Computed values

crystal & space group & case & theory & remark & result \\
\hline
barium copper arsenide (BaCuAs) & P$\bar{6}$m2 & - & HSE06 hybrid DFT & - & lowest zone-center optical phonon frequency (negative if imaginary) 98.57 cm⁻¹ \\
zinc niobium fluoride (ZnNbF$_6$) & P312 & at 15 GPa & SevenNet-l3i5 (machine-learned potential) & - & lowest zone-center optical phonon frequency (negative if imaginary) 73.77 cm⁻¹ \\
sodium silver antimonide (Na$_3$Ag$_3$Sb$_2$) & R$\bar{3}$m & - & DFT (PBEsol) & - & lowest zone-center optical phonon frequency (negative if imaginary) 43.88 cm⁻¹; isotropic average of the lattice thermal conductivity tensor at 300 K 0.664 W/(m·K); κ$_L$ perpendicular to c at 300 K 0.743 W/(m·K); lattice contribution to the c-axis thermal conductivity at 300 K 0.506 W/(m·K); lattice thermal conductivity (κ$_{xx}$ + κ$_{yy}$ + κ$_{zz}$)/3 at 300 K with one isotope per element 0.665 W/(m·K) \\
CuPN2 & I-42d & - & DFT (PBEsol) & - & lowest zone-center optical phonon frequency (negative if imaginary) 118.7 cm⁻¹; lattice contribution to the c-axis thermal conductivity at 300 K 18.39 W/(m·K) \\
iridium aluminum oxide (IrAlO$_4$) & Cmmm & - & DFT (PBEsol) & - & lowest zone-center optical phonon frequency (negative if imaginary) 165.5 cm⁻¹; electron-phonon coupling constant λ 0.131; electronic mean free path at T = 300 K 12.23 nm \\
Al$_3$GaSb$_2$Bi$_2$ & Fmm2 & -3% [010] uniaxial strain & HSE06 hybrid DFT & - & lowest zone-center optical phonon frequency (negative if imaginary) 53.24 cm⁻¹ \\
δ′-Ti2N & I41/amd & -1% biaxial strain in the (001) plane & DFT (PBEsol) & - & lowest zone-center optical phonon frequency (negative if imaginary) 221.3 cm⁻¹ \\
Mg$_2$SnGeN$_4$ & Pmn2$_1$ & -1% [100] uniaxial strain & r2SCAN meta-GGA & - & lowest zone-center optical phonon frequency (negative if imaginary) 105.8 cm⁻¹; mean high-frequency relative permittivity 5.092; static refractive index n(0) averaged over directions 2.256 \\
Co$_2$Fe intermetallic & C2/c & +2.4% [010] uniaxial strain & EAM (force field) & - & lowest zone-center optical phonon frequency (negative if imaginary) 111.5 cm⁻¹ \\
AgCu$_2$Sn$_4$ intermetallic & R$\bar{3}$m & - & HSE06 hybrid DFT & - & lowest zone-center optical phonon frequency (negative if imaginary) 53.25 cm⁻¹ \\
PtO2 & P-3m1 & on the lattice of NiO2 & DFT-LDA & doubtful: it relaxed to a cell whose proportions differ from the given one's by over 8% & lowest zone-center optical phonon frequency (negative if imaginary) 603.2 cm⁻¹ \\
Be$_2$CdSSe$_2$ & Cmc2$_1$ & constrained to the Be$_2$ZnSSe$_2$ lattice & DFT (PBEsol) & - & lowest zone-center optical phonon frequency (negative if imaginary) 57.77 cm⁻¹ \\
gold vanadium selenide (Au$_3$VSe$_4$) & P$\bar{4}$3m & (110) in-plane biaxial strain of +1.5%, no out-of-plane cell relaxation & r2SCAN meta-GGA & - & lowest zone-center optical phonon frequency (negative if imaginary) 25.90 cm⁻¹ \\
L12 TiIr$_3$ & Pm$\bar{3}$m & +1% isotropic strain within the (001) plane & DFT-LDA & - & lowest zone-center optical phonon frequency (negative if imaginary) 130.7 cm⁻¹ \\
hafnium zirconium cobalt arsenide (HfZrCo$_2$As$_2$) & P$\bar{4}$m2 & constrained to the HfZrIr$_2$As$_2$ lattice & PET-OMat-S (machine-learned potential) & - & lowest zone-center optical phonon frequency (negative if imaginary) 95.16 cm⁻¹ \\
potassium thallium vanadium selenide (K$_2$TlVSe$_4$) & I$\bar{4}$2m & +1% [001] uniaxial strain & HSE06 hybrid DFT & - & lowest zone-center optical phonon frequency (negative if imaginary) 41.08 cm⁻¹ \\